First-principles data

| Compound | Space group | Functional | Density of states at the Fermi level [per eV per atom] |
|---|---|---|---|
| Ge1 Ru2 Y3 | P4/mmm, no. 123 | r2SCAN | 0.39 |
| CaLa4Au5 | P4/mmm | r2SCAN | 0.73 |
| Ga1 Mg6 Si1 | Amm2, no. 38 | r2SCAN | 0.38 |
| C3 In3 Nb4 Ti2 | C2/c, no. 15 | r2SCAN | 0.34 |